Simulation summary

α-cristobalite SiO2(101) with 4.9 single silanols per nm², band of the Si-O stretch of O bonded to Ru and Si (one mode per cell) at the reacting site after the step O-Ru(C5H5)(CO)2* + H2O → O-Ru(OH)(CO)2* + CpH (earlier: RuCpEt(CO)2 binds at O-H and loses Et as C2H6), 1.6 nm² cell; rev-vdW-DF2 (remark: such values missed their lab check in r2SCAN+rVV10; the product may have lower forms); vibrational frequency in the harmonic approximation: 978 1/cm